[DFT-r2SCAN] Ta4MnSi3 in I4/mcm, no. 140, elements: metals: energy cost of the most favourable interchange of two atoms of different species = 0.72 eV
[r²SCANh] Mg23AuW7ReO48 in P1, no. 1: cell volume per atom = 10.2 Å³ per atom
[r²SCAN+rVV10] Ge6SiTe7 in R-3, no. 148: cell volume per atom = 28.2 Å³ per atom
[r²SCAN+U] Tl2WO6 in P321: E_f = -1.43 eV per atom
[G0W0@r²SCAN] MnFeH4 in P1, no. 1, start: r²SCAN: E_g (G0W0/r2SCAN) = 1.14 eV, minimum direct quasiparticle gap within a single spin channel (G_0W_0, r²SCAN starting point) = 1.26 eV, energy separation between spin-up and spin-down conduction band edges from one-shot GW on r2SCAN = 0.21 eV, exchange splitting of the valence band maximum from G₀W₀ on top of r²SCAN = 0.93 eV
[DFT-r2SCAN] Au5Ir3Te6 in Cmcm, no. 63: G-modulus = 17 GPa, E-modulus = 47 GPa
[HSE06+D3] Sr19Ga2Sn19O40 in C2, no. 5: magnetic moment per atom = 0.00 μ_B/atom
[DFT-r2SCAN] CdMo4S8 in P63/mmc, no. 194: bulk elastic modulus = 25 GPa
[r²SCAN+rVV10] RbKMgSiTe2Se2 in Cmm2, no. 35: theoretical density = 4.05 g/cm3, formation energy with respect to competing phases = 22 meV per atom, atomisation energy per atom = 3.38 eV per atom
[DFT-HSE06] TlZn2Cl5 in Fd-3m, no. 227: calculated band gap = 4.96 eV
[DFT-r2SCAN] LiTiTa3N5(100) in C2, no. 5: surface energy σ = 2.25 J/m^2
[DFT-r2SCAN] Zn2Ga2S5 in P1: G-modulus = 32 GPa, E-modulus = 80 GPa
[DFT-HSE06] Ca3Sc2Ti3O12 in Ia-3d, no. 230: calculated band gap = 5.76 eV
[DFT-r2SCAN] barium metasilicate in Pnma, no. 62: theoretical density = 4.80 g/cm3, formation energy with respect to competing phases = 95 meV per atom, atomisation energy per atom = 6.19 eV per atom; vs experiment: BaSiO3 (orthorhombic, P212121): density 4.399 g/cm³ (298 K)
[DFT-r2SCAN] ZrZnSi(001) in Pnma, no. 62: surface energy σ = 1.70 J/m^2
[r²SCAN+rVV10] CdSb2O6 in Pnma, no. 62: cell volume per atom = 12.0 Å³ per atom